Computed values

| crystal | space group | method | result |
|---|---|---|---|
| RhAl₂La₃O₉ | P3̄m1 | r2SCAN shifted to the HSE06 gap | index of refraction at 589 nm for light polarized perpendicular to the c-axis 2.18; refractive index at 589 nm for light polarized along c 2.19 |
| In₂BaBr₆ | R3 | r2SCAN+rVV10 shifted to the HSE06 gap | index of refraction at 589 nm for light polarized perpendicular to the c-axis 2.14; refractive index at 589 nm for light polarized along c 2.13 |
| Ti₃TeS₈ | R3̄m | r2SCAN+rVV10 shifted to the HSE06 gap | index of refraction at 589 nm for light polarized perpendicular to the c-axis 3.01; refractive index at 589 nm for light polarized along c 3.15 |
| PtKCsF₆ | P3̄1c | r2SCAN shifted to the HSE06 gap | index of refraction at 589 nm for light polarized perpendicular to the c-axis 1.48; refractive index at 589 nm for light polarized along c 1.47 |
| KIrCl4 | C2/c | r2SCAN+rVV10 shifted to the HSE06 gap | refractive index at 589 nm nearly normal to the bc plane 1.82; n_b(589 nm) 1.88; refractive index (589 nm, 8° from c) 1.96 |
| HfLi₂N₂ | P3̄m1 | r2SCAN shifted to the HSE06 gap | index of refraction at 589 nm for light polarized perpendicular to the c-axis 2.69; refractive index at 589 nm for light polarized along c 2.39 |
| CdH₃SI₃ | Pm | r2SCAN shifted to the HSE06 gap with spin–orbit coupling | n(589 nm) at 6° from the a axis 2.02; n_b(589 nm) 2.11; n(589 nm) nearly ⊥ ab 2.17 |
| PuP₂IO₈ | C2/m | r2SCAN shifted to the HSE06 gap | refractive index (589 nm, 9° from c) 1.43; real part of the refractive index at 589 nm with the electric field 6° off the b axis 1.80; refractive index at 589 nm nearly normal to the bc plane 2.32 |
| C₄H₁₄Cl₂N₂ | P2₁/c | r2SCAN+rVV10 shifted to the HSE06 gap | n(589 nm) at 20° from the a axis 1.62; n_b(589 nm) 1.63; refractive index (589 nm, 17° from c) 1.64 |
| TiZrPbRaO₆ | P4mm | r2SCAN shifted to the HSE06 gap | index of refraction at 589 nm for light polarized perpendicular to the c-axis 2.27; refractive index at 589 nm for light polarized along c 2.26 |
| BeCaAsH | R3̄m | r2SCAN shifted to the HSE06 gap | index of refraction at 589 nm for light polarized perpendicular to the c-axis 2.92; refractive index at 589 nm for light polarized along c 2.80 |
| VCdO₃Cl | Pnma | r2SCAN shifted to the HSE06 gap | refractive index along the a axis at 589 nm 2.13; n_b(589 nm) 2.03; refractive index at 589 nm for light polarized along c 2.03 |